clean α-Al2O3(0001) surface, surface Al atom (bonded to 3 O, and to Cl of the adsorbate; 0.2 Å above the adsorbate-free surface's top heavy atom) beside intact adsorbed SiCl4, surface coverage 0.73 nm⁻²
functional: r2SCAN on r2SCAN+rVV10 geometries
remark: at best metastable, as a reacted form is lower
Bader charge of Al (ground state): 2.46 e
Bader charge of Al (with the core hole, counting its charge): 2.88 e